DFT results

r²SCAN run on BeGaAlTe4 (#82), neutral gallium antisite on the aluminum site, 35-atom host supercell, chemical potentials taken from the elemental phases finished: ΔE_f = 0.36 eV
r2SCAN+SOC run on Hf4ZrC2N3 (#107), neutral carbon antisite on the nitrogen site (site 3 of 3), 50-atom host supercell, chemical potentials taken from the elemental phases (remark: doubtful: it includes the strain energy of another functional's geometry) finished: ΔE_f = 1.17 eV
PBEsol+D3(BJ) run on K3NaZn2Sn2 (#6), neutral interstitial hydrogen atom, 32-atom host supercell, chemical potentials taken from the elemental phases (remark: doubtful: it includes the strain energy of another functional's geometry) finished: ΔE_f = 0.26 eV
BEEF-vdW run on Ca4Ni3Bi8 (P-4m2), neutral Ni vacancy (site 3 of 3), 30-atom cell, from the pure elements (remark: doubtful: it includes the strain energy of another functional's geometry) finished: ΔE_f = 0.32 eV
BEEF-vdW run on zinc-blende ZnPo, neutral vacancy on the zinc sublattice, Po-rich case, periodic cell with 32 atoms (remark: doubtful: it includes the strain energy of another functional's geometry) finished: ΔE_f = 0.87 eV
vdW-DF run on ordered ZrS0.4Se1.6 (#12), neutral vacancy on the selenium sublattice (site 4 of 4), 30-atom host supercell, chemical potentials taken from the elemental phases (remark: doubtful: it includes the strain energy of another functional's geometry) finished: ΔE_f = 3.16 eV
LDA run on CdHg3ZnTe5 (#8), neutral vacancy on the tellurium sublattice (site 4 of 5), 30-atom host supercell, chemical potentials taken from the elemental phases (remark: doubtful: it includes the strain energy of another functional's geometry) finished: ΔE_f = 3.09 eV
r²SCAN run on Zn2PBr (#122), neutral vacancy on the zinc sublattice, 32-atom host supercell, chemical potentials taken from the elemental phases finished: ΔE_f = 1.67 eV
r2SCAN-L run on HfTiPtS6 (#156), neutral hafnium antisite on the platinum site, 36-atom host supercell, chemical potentials taken from the elemental phases (remark: doubtful: it includes the strain energy of another functional's geometry) finished: ΔE_f = -3.32 eV
PBEsol run on Au2Cu2Sn (#107), neutral vacancy on the copper sublattice (9-fold site), 25-atom host supercell, chemical potentials taken from the elemental phases finished: ΔE_f = 0.01 eV
PBEsol run on Pd12Ag3Ge (#123), neutral vacancy on the palladium sublattice (site 1 of 5), 32-atom host supercell, chemical potentials taken from the elemental phases finished: ΔE_f = 1.30 eV
HSE06 run on Sc4IrNiCu2 (#166), neutral vacancy on the iridium sublattice, 32-atom host supercell, chemical potentials taken from the elemental phases (remark: doubtful: it includes the strain energy of another functional's geometry) finished: ΔE_f = 3.17 eV
r²SCAN run on Ba5Al5Si (#187), neutral vacancy on the aluminum sublattice (3-fold site), 44-atom host supercell, chemical potentials taken from the elemental phases finished: ΔE_f = 1.22 eV
vdW-DF2 run on InAl2N3 (#44), neutral vacancy on the nitrogen sublattice (next to 2 Al), 54-atom host supercell, chemical potentials taken from the elemental phases (remark: doubtful: it includes the strain energy of another functional's geometry) finished: ΔE_f = 3.00 eV
r²SCAN run on CaAuAs (#157), neutral vacancy on the calcium sublattice, 27-atom host supercell, chemical potentials taken from the elemental phases finished: ΔE_f = 3.59 eV
vdW-DF2 run on YScAl2N4 (P2/m), neutral Sc-on-Al antisite (site 2 of 2), 32-atom cell, from the pure elements (remark: doubtful: it includes the strain energy of another functional's geometry) finished: ΔE_f = -0.63 eV
mBEEF run on Na3AuIn2 (Fd-3m), neutral Au vacancy, 24-atom cell, from the pure elements (remark: doubtful: it includes the strain energy of another functional's geometry) finished: ΔE_f = 1.76 eV
HSE06 run on ZrTiGeSi3 (#20), neutral vacancy on the silicon sublattice (14-fold site), 36-atom host supercell, chemical potentials taken from the elemental phases (remark: doubtful: it includes the strain energy of another functional's geometry) finished: ΔE_f = 2.40 eV
PBEsol run on Nb14RuPt (#65), neutral vacancy on the niobium sublattice (site 4 of 6), 32-atom host supercell, chemical potentials taken from the elemental phases finished: ΔE_f = 2.82 eV
HSE06 run on SrAlVO5 (#15), neutral vacancy on the vanadium sublattice, 32-atom host supercell, chemical potentials taken from the elemental phases finished: ΔE_f = 12.79 eV
PBEsol run on MgZnSSe (#186), neutral vacancy on the magnesium sublattice, 32-atom host supercell, chemical potentials taken from the elemental phases (remark: doubtful) finished: ΔE_f = 5.38 eV
HSE06 run on Sr2CeIrO6 (P21/c), neutral Ce vacancy, 40-atom cell, from the pure elements (remark: doubtful: it includes the strain energy of another functional's geometry) finished: ΔE_f = 9.05 eV
PBEsol run on Zr2Sn (Pnma), neutral Zr interstitial, 24-atom cell, Zr-rich finished: ΔE_f = 4.61 eV
PBEsol run on ThPdPb (F-43m), neutral Pd vacancy, 24-atom cell, from the pure elements finished: ΔE_f = 2.02 eV
MACE-MPA-0+D3(BJ) (machine-learned potential) run on Cd5SSeTe3 (Cm), neutral Cd vacancy (next to 1 Se and 3 Te), 30-atom cell, from the pure elements finished: ΔE_f = 1.77 eV
PET-MAD-S 1.6+D3(BJ) (machine-learned potential) run on MgCdZn4S6 (P3m1), neutral S vacancy (site 1 of 6), 36-atom cell, from the pure elements finished: ΔE_f = 4.41 eV
PET-OMat-S (machine-learned potential) run on NiCN2 (Cmcm), neutral Ni vacancy, 32-atom cell, from the pure elements finished: ΔE_f = 0.89 eV
HSE06 run on AgCuO2 (P63/mmc), neutral Ag vacancy, 32-atom cell, from the pure elements (remark: doubtful: it includes the strain energy of another functional's geometry) finished: ΔE_f = 1.70 eV
r²SCAN run on Ga2Al2PAs3 (Fmm2), neutral As interstitial, 40-atom cell, from the pure elements finished: ΔE_f = 4.00 eV
LDA run on CsLaIn2Br6 (R3), neutral In vacancy (site 1 of 2), 30-atom cell, from the pure elements (remark: doubtful: it includes the strain energy of another functional's geometry) finished: ΔE_f = 1.19 eV
r²SCAN run on Rb2FeI4 (P21), neutral I vacancy (site 1 of 4), 28-atom cell, from the pure elements finished: ΔE_f = 2.49 eV
MS0 run on TiTa2VSi8 (#5), neutral vacancy on the tantalum sublattice, 36-atom host supercell, chemical potentials taken from the elemental phases (remark: doubtful: it includes the strain energy of another functional's geometry) finished: ΔE_f = 0.66 eV